compound & case & functional & remark & result \\
\hline
bare Pt(111) & reaction BuPO3H2 → C4H10O3P* + H* (by C-H scission; BuPO3H2 = butylphosphonic acid), 1.07 nm² cell & rev-vdW-DF2//r²SCAN+rVV10 & r2SCAN+rVV10 missed its lab check on barriers; its electronic state is in doubt & surface reaction barrier starting from the adsorbed state 0.96 eV; transition-state energy referenced to the reactants at infinite separation -0.31 eV \\
gas-phase dissociative electron attachment e⁻ + ScCl2(OiPr) → ScCl(OiPr) + Cl⁻ & - & r²SCAN-D4//ωB97X-D3(BJ) & not checked against measurements & minimum energy thermochemically required for the reaction at 0 K 1.73 eV \\